formula; symmetry; case; theory; remark; result
BaPd2Al9; P6/mmm; -; TM; -; DOS near EF (about ±0.4 eV) 0.355 states/eV per atom
ordered Hf0.5Ti0.5Rh3; P4/mmm, tetragonal; neutral rhodium-on-titanium antisite defect, 32-atom cell, from the pure elements; r2SCAN meta-GGA; -; formation enthalpy 2.84 eV
WIrCo2; Cmcm; (110) surface, 9.1 Å film; r2SCAN meta-GGA; -; specific surface energy 2.61 J/m2
Ni4Pt2Pd2Co; Imm2, orthorhombic; -; EAM (force field); -; "polycrystalline transverse sound velocity 2.060 km/s; Debye temperature from elastic constants 297.2 K"
Ti2FePtSb2; Fdd2; Si substituting for Sb, 1 in 8; r2SCAN meta-GGA; -; "net magnetic moment of the simulation cell (spin only) 1 μB; maximum local spin moment 1.545 μB"
AgCoZr4; P4/mmm, tetragonal; -; vdW-DF-C09; doubtful: it includes the strain energy of another functional's geometry; heat of formation -0.18 eV per atom
VTa8N9; Cc, monoclinic; middle pair; HSEsol; doubtful: it includes the strain energy of another functional's geometry; binding energy Eb of the defect pair (negative for attraction) -0.077 eV
Cu2BeI4; I-42m, tetragonal; -; DFT (PBEsol); -; theoretical Eg^dir 2.280 eV
BiRh2Ba3O9; P-3m1, trigonal; neutral oxygen self-interstitial, 30-atom cell, from the pure elements; r²SCAN+rVV10; -; formation enthalpy 1.06 eV
Ag3Au2; -; (100)-oriented film, about 10 Å thick; DFT (PBEsol); -; theoretical E_gap 0.00 eV
Pd3Ti5; P4/mmm, tetragonal; neutral palladium vacancy (site 2 of 2), 32-atom cell; HSE06 hybrid DFT; -; DOS near EF (about ±0.4 eV) 0.641 states/eV per atom
Ti2NbAl3; P-3m1; (11-20) surface, 4.5 Å film; DFT (PBEsol); -; electron work function 4.14 eV
Cd2Hg2ZnS5; Cm; -; r2SCAN meta-GGA; -; reciprocal of the direction-averaged inverse hole effective mass 0.258 m₀
Heusler GaNi2V; -; -; DFT-LDA; -; DOS near EF (about ±0.4 eV) 1.068 states/eV per atom
Co4Mn (101) surface; I4/m, tetragonal; 8.7 Å film; MEAM (force field); -; specific surface energy 1.97 J/m2
Fe2BaSi2 (100) surface; I4/mmm, tetragonal; 8.1 Å film; r2SCAN meta-GGA; -; electron work function 3.24 eV
Co3Ti (0001) surface; P63/mmc, hexagonal; 6.2 Å film; DFT (PBEsol); -; specific surface energy 2.62 J/m2
HgSn3Pb2Te6; P-1, triclinic; neutral tellurium vacancy (next to 2 Hg, 1 Pb and 3 Sn), 36-atom cell; r2SCAN meta-GGA; -; DOS near EF (about ±0.4 eV) 0.281 states/eV per atom
Mg5Zn3O8; P2/m; Li substituting for Mg (site 2 of 3), 1 in 10; r2SCAN meta-GGA; -; "net magnetic moment of the simulation cell (spin only) 0.941 μB; maximum local spin moment 0.103 μB"
Ru5VTa2; Pbam, orthorhombic; substitutional hafnium on the vanadium site, 1 in 4; DFT (PBEsol); -; DOS near EF (about ±0.4 eV) 0.593 states/eV per atom
NiCu; R-3m; Co substituting for Ni (next to 3 Cu and 9 Ni), 6.25% Co; DFT (PBEsol); -; "DOS near EF (about ±0.4 eV) 0.964 states/eV per atom; spin polarization near EF -25.89 %; maximum local spin moment 1.710 μB"
Mg2Sn3ZnO6; Pm; neutral Mg vacancy (site 2 of 2), 24-atom cell, from the pure elements; r²SCAN+D3(BJ); -; formation enthalpy 5.86 eV
Ga8Ir4FeMn; C2/m, monoclinic; -; DFT (PBEsol); -; theoretical E_gap 0.00 eV
ordered In0.2Al0.8N (100) surface; I-4, tetragonal; 3.5 Å film; PBEsol+D3; -; ionization energy 5.75 eV